First-principles data

With PBE, we obtain for a (101̄0)-oriented ZrTa₂C₃ surface (P3̄m1, trigonal) (11.1 Å film) a density of states within about 0.2 eV of the Fermi energy of 0.288 states/eV per atom.
With rVV10, we obtain for In₂SbBi (P4mm, tetragonal) a density of states within about 0.2 eV of the Fermi energy of 0.278 states/eV per atom and a mean magnitude of the group velocity on the Fermi surface of 6.499 10⁵ m/s.
With optB86b-vdW, we obtain for a film with its surfaces parallel to the (110) planes of MnCoAl₂ (about 8 Å thick, with Sn for the outermost Al) a density of states within about 0.2 eV of the Fermi energy of 0.712 states/eV per atom, a spin polarization near the Fermi level of 8.79 % and a highest spin magnetic moment among all atomic sites of 2.351 μ_B.
With r2SCAN, we obtain for a (001)-oriented Ni₃Sn₂ surface (Pnma, orthorhombic) (16.4 Å film) a density of states within about 0.2 eV of the Fermi energy of 0.621 states/eV per atom.
Calculations on a film with its surfaces parallel to the (101) planes of PtPd (about 14 Å thick ({111} on the underlying cubic axes), with Au for the outermost Pt) with PBEsol yield a density of states within about 0.2 eV of the Fermi energy of 1.671 states/eV per atom.
Calculations on a (0001)-oriented Sc₃Cd surface (P6₃/mmc, hexagonal) (7.8 Å film) with PBEsol yield a density of states within about 0.2 eV of the Fermi energy of 2.047 states/eV per atom.
Calculations on ordered Sn₀.₂₅Si₀.₂₅Ge₀.₅ (R3m, rhombohedral) with PBE+D3(BJ) (remark: doubtful) yield a density of states within about 0.2 eV of the Fermi energy of 0.038 states/eV per atom.
With PBE, we obtain for Fe (Fm3̄m, cubic) (remark: doubtful) a density of states within about 0.2 eV of the Fermi energy of 1.606 states/eV per atom and a mean magnitude of the group velocity on the Fermi surface of 3.768 10⁵ m/s.
Calculations on HfNbC₂ (Pmmn, orthorhombic) with WC yield a density of states within about 0.2 eV of the Fermi energy of 0.319 states/eV per atom.
With PBE, we obtain for the (001) surface of orthorhombic CoTe2 (Pnnm) (7.8 Å film) (remark: doubtful) a density of states within about 0.2 eV of the Fermi energy of 0.637 states/eV per atom and a highest spin magnetic moment among all atomic sites of 0.366 μ_B.
With PBE, we obtain for a (001)-oriented rutile VO₂ surface (4.3 Å film) a density of states within about 0.2 eV of the Fermi energy of 0.353 states/eV per atom, a spin polarization near the Fermi level of 98.70 % and a highest spin magnetic moment among all atomic sites of 0.824 μ_B.
With PBE, we obtain for a (110)-oriented Ti₂Cd surface (I4/mmm, tetragonal) (6.1 Å film) a density of states within about 0.2 eV of the Fermi energy of 1.843 states/eV per atom.
Calculations on a (10-10) film of NiAs (about 9 Å thick) with PBEsol yield a density of states within about 0.2 eV of the Fermi energy of 0.684 states/eV per atom.
Calculations on the (11-20) surface of sudburyite (PdSb) (P63/mmc) (8.1 Å film) with LDA yield a density of states within about 0.2 eV of the Fermi energy of 0.486 states/eV per atom.
With PBE, we obtain for a (112̄0)-oriented ZrMoN₂ surface (P6̄m2, hexagonal) (4.5 Å film) a density of states within about 0.2 eV of the Fermi energy of 0.604 states/eV per atom.
With PBE, we obtain for NaTl (Fd-3m) a density of states within about 0.2 eV of the Fermi energy of 0.335 states/eV per atom and a mean magnitude of the group velocity on the Fermi surface of 7.157 10⁵ m/s.
Calculations on a (001)-oriented Hf₂Au surface (I4/mmm, tetragonal) (17.3 Å film) with PBEsol yield a density of states within about 0.2 eV of the Fermi energy of 1.075 states/eV per atom.
With PBEsol, we obtain for a film with its surfaces parallel to the (110) planes of MgAu (about 9 Å thick, with Y for the outermost Mg) a density of states within about 0.2 eV of the Fermi energy of 0.559 states/eV per atom.
Calculations on FeB-type TiSi (Pnma) with PW91 yield a density of states within about 0.2 eV of the Fermi energy of 0.311 states/eV per atom.
Calculations on a (112̄0)-oriented Sr₂N surface (R3̄m, rhombohedral) (9.5 Å film) with PBE yield a density of states within about 0.2 eV of the Fermi energy of 0.394 states/eV per atom.
Calculations on rutile IrO₂ with PBE yield a density of states within about 0.2 eV of the Fermi energy of 0.483 states/eV per atom.
With r2SCAN+rVV10, we obtain for a (001)-oriented fcc Cu surface (7.1 Å film) a density of states within about 0.2 eV of the Fermi energy of 0.306 states/eV per atom.
Calculations on an isolated sheet of GeSe₂ (P3̄m1, trigonal) (4 layers) with rev-vdW-DF2 yield a density of states within about 0.2 eV of the Fermi energy of 0.302 states/eV per atom.
With LDA, we obtain for AuCdSn₈ (C222, orthorhombic) (remark: doubtful) a density of states within about 0.2 eV of the Fermi energy of 0.346 states/eV per atom.